According to PBE, the hexagonal MnBe2(10-10) surface [P63/mmc] (7.1 Å thick) (remark: doubtful: it includes the strain energy of another functional's geometry) has a surface energy of 3.5 J/m².
According to MACE-MPA-0+D3(BJ) (machine-learned potential), the orthorhombic ZnMg5O6(010) surface [Cmmm] (12.7 Å thick) has a surface energy of 1.2 J/m².
At the r2SCAN level, the cubic MnFe(110) surface [Pm-3m] (5.9 Å thick) shows a surface energy of 2.1 J/m².
According to PET-OMAD-S (machine-learned potential), the trigonal CdMgAsCl(11-20) surface [P3m1] (4.4 Å thick) has a surface energy of 0.2 J/m².
According to PBE, the hexagonal BiAgBa(11-20) surface [P63/mmc] (7.4 Å thick) (remark: doubtful: it includes the strain energy of another functional's geometry) has a surface energy of 0.6 J/m².
At the r2SCAN level, the orthorhombic NiPdCo2(110) surface [Pmmm] (4.2 Å thick) (remark: doubtful: it includes the strain energy of another functional's geometry) shows a surface energy of 1.8 J/m².
At the LDA level, the rhombohedral Zn2Hg2Se2TeS(11-20) surface [R3m] (10.7 Å thick) (remark: doubtful: it includes the strain energy of another functional's geometry) shows a surface energy of 0.2 J/m².
According to EAM (force field), the trigonal Al3Cu(10-10) surface [P-3m1] (9.6 Å thick) has a surface energy of 0.9 J/m².
According to PBE, the orthorhombic TiHfGe2Si2(110) surface [F222] (6.5 Å thick) (remark: doubtful: it includes the strain energy of another functional's geometry) has a surface energy of 1.6 J/m².
At the PBEsol level, the hexagonal Rb2CO3(10-11) surface [P63/mcm] (4.1 Å thick) shows a surface energy of 0.1 J/m².
According to PBEsol+D3, the (001) surface of rutile SnO2 [P42/mnm] (8.0 Å film) (remark: doubtful: it includes the strain energy of another functional's geometry) has a surface energy of 2.4 J/m².
At the PET-OMat-S (machine-learned potential) level, the orthorhombic FeMgF4(100) surface [Cmmm] (13.3 Å thick) shows a surface energy of 0.6 J/m².
According to LDA, the alpha-cristobalite SiO2(001) surface (5.2 Å thick) has a surface energy of 2.3 J/m². In experiments on SiO2 (phase not stated), the mean surface energy is 0.287 J/m².
According to PBE, the orthorhombic Ta2O5(010) surface [Pmmn] (13.0 Å thick) has a surface energy of 0.7 J/m².
At the r2SCAN level, the (001) surface of Ni3Sn4 [C2/m] (10.0 Å film) shows a surface energy of 1.0 J/m².
At the PBEsol level, the hexagonal PtLi(11-20) surface [P-6m2] (5.5 Å thick) (remark: doubtful: it includes the strain energy of another functional's geometry) shows a surface energy of 1.7 J/m².
According to PBEsol, the monoclinic TiGe2O6(001) surface [C2] (11.6 Å thick) has a surface energy of 0.7 J/m².
At the vdW-DF-C09 level, the (110) surface of AlSb [F-43m] (10.9 Å film) (remark: doubtful: it includes the strain energy of another functional's geometry) shows a surface energy of 0.8 J/m².
At the PET-OMAD-S (machine-learned potential) level, the rhombohedral GaInPAs(11-20) surface [R3m] (8.3 Å thick) shows a surface energy of 0.6 J/m².
At the PBE level, the (110) surface of AlCu [P4/mmm] (5.9 Å film) (remark: doubtful: it includes the strain energy of another functional's geometry) shows a surface energy of 1.1 J/m².
At the MACE-MPA-0 (machine-learned potential) level, the hexagonal Co5Fe(11-20) surface [P-6m2] (4.9 Å thick) shows a surface energy of 2.5 J/m².
At the PET-MAD-S 1.6 (machine-learned potential) level, the (11-20) surface of PbSnSTe [R3m] (8.6 Å film) shows a surface energy of 0.2 J/m².
At the PBE level, the (10-10) surface of NiAs-type CrSe [P63/mmc] (6.5 Å film) (remark: not the ground state) shows a surface energy of 0.4 J/m².
According to LDA, the rhombohedral Bi(11-20) surface [R-3m] (4.5 Å thick) has a surface energy of 0.4 J/m². Experimentally, Bi (phase not stated) has a mean surface energy of 0.55 J/m² (523 K, approximate value).